Q: What does PET-OMAD-S (machine-learned potential) give for MgPd2Zn [P4/mmm]?
A: The K0 is 119 GPa.

Q: What does r2SCAN+SOC give for a (10-10)-oriented trigonal MgPb2S3 surface [P-3m1] (slab thickness = 13.8 Å) (remark: doubtful: it includes the strain energy of another functional's geometry)?
A: The γ_surf is 0.4 J/m^2.

Q: What does HSE03 give for a (10-10)-oriented rhombohedral La2PtSe surface [R-3m] (slab thickness = 12.0 Å)?
A: The electron work function is 3.2 eV.

Q: What does DFT (PBEsol) give for the (10-10) surface of Li3CeBi2 [P-3m1] (12.1 Å film)?
A: The largest atomic spin magnetic moment is 0.993 μ_B.

Q: What does PBEsol+DMFT give for a neutral Pt vacancy (next to 10 Ni and 2 Pt) in Pt3Ni5 [Cmmm] (32-atom cell)?
A: The largest persistent d-electron local moment in the paramagnet is 0.438 μ_B and the largest instantaneous d-shell moment m_inst is 1.069 μ_B.

Task: estimate the r2SCAN meta-GGA result for a (11-20)-oriented rhombohedral Co3NiAl3 surface [R3m] (slab thickness = 5.3 Å).
Answer: magnetization M 0.8 μB/atom

Q: What does rMS-RPBEl give for tetragonal Mg4RhCu [I422] (remark: doubtful: it includes the strain energy of another functional's geometry)?
A: The formation energy is -0.3 eV atom⁻¹.

Q: What does r2SCAN+rVV10 give for Cd_Cu in chalcopyrite CuGaSe2 [I-42d] (1/10 substitution) (remark: doubtful: it includes the strain energy of another functional's geometry)?
A: The ΔE_sub is 0.9 eV.

Q: What does DFT (PBEsol) give for Ti substituting for Ta in Ba3LaTa2O9 [P-3m1] (1 in 6)?
A: The mean density of states in a window of roughly ±0.4 eV centred on EF is 0.205 states/eV per atom.

Q: What does HSE06 hybrid DFT give for orthorhombic Fe3Co4NiB4 [Cmm2]?
A: The mean density of states in a window of roughly ±0.4 eV centred on EF is 0.228 states/eV per atom, the spin polarisation near the Fermi level is -4.42 % and the largest atomic spin magnetic moment is 2.938 μ_B.

Q: What does r2SCAN+rVV10 give for orthorhombic SrV2O5 [Pmmn]?
A: The computed widest DOS gap near the Fermi level EF is 2.112 eV and the computed energy separation between the highest filled and lowest empty states is 1.123 eV.

Task: estimate the HSE06+D3(BJ) result for rhombohedral BiI3.
Answer: C44 8.05 GPa and Poisson's ratio (Hill) 0.261

Task: estimate the HISS result for orthorhombic Zr2Ta2MoC5 [Imm2].
Answer: computed E_gap 0.0 eV

Task: estimate the PET-OMat-S (machine-learned potential) result for monoclinic Y3GeTe2 [C2/m].
Answer: lowest optical-branch frequency at the BZ center (negative for an imaginary mode) 63.18 cm-1

Task: estimate the HSE06 hybrid DFT result for the (001) surface of MoAl2 [Cmcm] (9.2 Å film) (remark: doubtful: it includes the strain energy of another functional's geometry).
Answer: γ_surf 2.5 J/m^2

Task: estimate the SevenNet-l3i5 (machine-learned potential) result for the (11-20) surface of Co4Pd [R-3m] (5.1 Å film).
Answer: γ_surf 2.2 J/m^2

Task: estimate the DFT (PBEsol) result for a neutral H interstitial in UNiAs2 [P4/nmm] (32-atom cell).
Answer: maximum host-atom displacement Δr_max 0.159 Å

Q: What does HSEsol give for tetragonal YSc2GaC [P4/mmm]?
A: The average volume per atom is 19 Å3/atom.

Task: estimate the r2SCAN meta-GGA result for rhombohedral Rb2KCu3AsP [R3m].
Answer: electron effective mass 0.48 mₑ

Task: estimate the PET-MAD-S 1.6 (machine-learned potential) result for a (0001)-oriented rhombohedral Sc4Rh2Ga surface [R-3m] (slab thickness = 14.5 Å).
Answer: γ_surf 1.1 J/m^2

Q: What does r2SCAN meta-GGA give for neutral V_Rh in trigonal Ru3RhPt2 [P3m1] (54-atom simulation cell)?
A: The mean density of states in a window of roughly ±0.4 eV centred on EF is 1.030 states/eV per atom.

Q: What does HSE06 hybrid DFT give for La_Mo in A15 Mo3Ir (1/24 substitution)?
A: The mean density of states in a window of roughly ±0.4 eV centred on EF is 0.882 states/eV per atom.

Q: What does r2SCAN meta-GGA give for Ag_Cu in orthorhombic ScCuGa2 [Cmcm] (1/8 substitution)?
A: The a is 4.131 Å, the unit-cell edge length b is 9.753 Å, the lattice parameter c is 6.393 Å, the ⟨d⟩ from the doped site to its 9 NNs is 2.733 Å and the ΔV_atom/V_atom is 1.502 %.

Q: What does r2SCAN meta-GGA give for Al_Ge in a sheet of GeO (6.25% Al substitution) (remark: doubtful)?
A: The ionisation energy is 4.6 eV.

Task: estimate the HSE06 hybrid DFT result for a substitutional vanadium impurity at the Se site in β-InSe (1/16 substitution) (remark: doubtful: it includes the strain energy of another functional's geometry).
Answer: ΔE_sub 3.5 eV

Q: What does r2SCAN meta-GGA give for neutral F_i in monoclinic BaTi2AlO6 [Cm] (30-atom simulation cell)?
A: The total magnetic moment per cell is 1.999 μ_B and the largest atomic spin magnetic moment is 0.649 μ_B.

Q: What does SOGGA give for a (100) film of AgZn2GaS4 (about 11 Å thick ({110} on the underlying tetragonal axes))?
A: The electron affinity is 4.6 eV.

Task: estimate the HISS result for neutral V_Au in orthorhombic TiAuZnGa [Pmmm] (32-atom simulation cell).
Answer: mean density of states in a window of roughly ±0.4 eV centred on EF 0.454 states/eV per atom

Task: estimate the r2SCAN meta-GGA result for monoclinic Pd5Ag2CuAuSn3 [Cm].
Answer: mean density of states in a window of roughly ±0.4 eV centred on EF 0.355 states/eV per atom and energy relative to the composition-weighted average of Pd5Ag2Cu2Sn3 and Pd5Ag2Au2Sn3 in their Imm2 forms -0.551 meV per atom

Task: estimate the DFT (PBEsol) result for the (110) surface of Rb3CrH6 [Fm-3m] (9.3 Å film).
Answer: γ_surf 0.4 J/m^2

Q: What does r2SCAN meta-GGA give for SrNiCu2 [R-3m]?
A: The formation energy is 0.0 eV atom⁻¹.

Q: What does HSE06 hybrid DFT give for Sn substituting for Al (6-fold site) in Cu2Al3 [P-3m1] (1 in 18)?
A: The mean density of states in a window of roughly ±0.4 eV centred on EF is 0.224 states/eV per atom.